Calculated properties

Ta₂AuS₄ (space group Imm2) by r2SCAN → orbital-resolved DOS at E_F for Au 5d (eV⁻¹ per Au atom) 0.039, orbital-resolved DOS at E_F for Ta 5d (eV⁻¹ per Ta atom) 1.14, orbital-resolved DOS at E_F for S 3p (eV⁻¹ per S atom) 0.16
Sc₄MgYSe₈ (space group R3m) by r2SCAN+rVV10 → orbital-resolved DOS at E_F for Y 4d (eV⁻¹ per Y atom) 0.48, orbital-resolved DOS at E_F for Sc 3d (eV⁻¹ per Sc atom) 1.18, orbital-resolved DOS at E_F for Se 4p (eV⁻¹ per Se atom) 0.037
ZnRhFeTa (space group F4̄3m) by r2SCAN → orbital-resolved DOS at E_F for Ta 5d (eV⁻¹ per Ta atom) 0.31, orbital-resolved DOS at E_F for Fe 3d (eV⁻¹ per Fe atom) 1.32, orbital-resolved DOS at E_F for Rh 4d (eV⁻¹ per Rh atom) 0.37, orbital-resolved DOS at E_F for Zn 3d (eV⁻¹ per Zn atom) 0.018
MoRu₂Si (space group P4/mmm) by r2SCAN → orbital-resolved DOS at E_F for Ru 4d (eV⁻¹ per Ru atom) 0.51, orbital-resolved DOS at E_F for Mo 4d (eV⁻¹ per Mo atom) 0.76, orbital-resolved DOS at E_F for Si 3p (eV⁻¹ per Si atom) 0.10